DFT results

Crystal, Symmetry, Functional, Result
RbAgGa2Cl8, P-3, r2SCAN+rVV10, average atomic basin volume of rubidium from Bader analysis 29.4 Å^3; average atomic basin volume of silver from Bader analysis 19.1 Å^3; average atomic basin volume of gallium from Bader analysis 11.0 Å^3; average atomic basin volume of chlorine from Bader analysis 30.8 Å^3
Co1 Ni2 Zn1, #47, r²SCAN, average atomic basin volume of cobalt from Bader analysis 10.8 Å^3; average atomic basin volume of nickel from Bader analysis 11.5 Å^3; average atomic basin volume of zinc from Bader analysis 11.0 Å^3
BaInAmO4, P21/c, r²SCAN, average atomic basin volume of barium from Bader analysis 24.0 Å^3; average atomic basin volume of indium from Bader analysis 11.3 Å^3; average atomic basin volume of americium from Bader analysis 18.6 Å^3; average atomic basin volume of oxygen from Bader analysis 14.2 Å^3
Mn3 Ru1 Ta2, #194, r²SCAN, average atomic basin volume of tantalum from Bader analysis 15.5 Å^3; average atomic basin volume of manganese from Bader analysis 12.1 Å^3; average atomic basin volume of ruthenium from Bader analysis 18.3 Å^3
Ba2 Pd6 Sb1 Si1, #166, r²SCAN, average atomic basin volume of barium from Bader analysis 27.1 Å^3; average atomic basin volume of palladium from Bader analysis 23.0 Å^3; average atomic basin volume of silicon from Bader analysis 13.3 Å^3; average atomic basin volume of antimony from Bader analysis 22.9 Å^3
Cr2 Mn3 Te8, #164, r2SCAN+rVV10, average atomic basin volume of manganese from Bader analysis 12.7 Å^3; average atomic basin volume of chromium from Bader analysis 12.2 Å^3; average atomic basin volume of tellurium from Bader analysis 34.6 Å^3
Ca6 Pd1 Sb2, #189, r2SCAN+rVV10, average atomic basin volume of calcium from Bader analysis 16.8 Å^3; average atomic basin volume of palladium from Bader analysis 57.8 Å^3; average atomic basin volume of antimony from Bader analysis 54.2 Å^3
Lu4 O4 Se3, #38, r²SCAN, average atomic basin volume of lutetium from Bader analysis 12.8 Å^3; average atomic basin volume of oxygen from Bader analysis 13.2 Å^3; average atomic basin volume of selenium from Bader analysis 27.7 Å^3